{"compound": "BaPtH4", "space_group": "Immm", "method": "r2SCAN shifted to the HSE06 gap with spin–orbit coupling", "onset of direct absorption at 1 per μm [eV]": 2.93, "calculated onset above band gap [eV]": 0.20, "onset of direct absorption at 10 per μm [eV]": 3.29, "direct absorption at 589 nm [per μm]": 0.00, "efficiency of an ideal solar cell 0.5 μm thick by direct absorption [%]": 4.8}
{"compound": "LaPd6P4", "space_group": "P-6m2", "method": "r2SCAN", "mean Bader basin volume (La) [Å³]": 19.5, "mean Bader basin volume (Pd) [Å³]": 15.7, "mean Bader basin volume (P) [Å³]": 15.4}
{"compound": "Er1 Ni1 Np1 O6", "space_group": "P-31c, no. 163", "method": "r2SCAN+U", "distance to the next valence band of its spin [eV]": 0.07}
{"compound": "Pd1 Pt1 Zn1", "space_group": "I4mm, no. 107", "method": "r2SCAN", "field gradient Vzz (Pd) [×10²¹ V/m²]": 2.47, "field gradient's asymmetry (Pd)": 0.00, "quadrupole coupling size (Pd) [MHz]": 39.4, "highest NQR line (Pd) [MHz]": 11.8, "field gradient Vzz (Zn) [×10²¹ V/m²]": -1.51, "field gradient's asymmetry (Zn)": 0.00}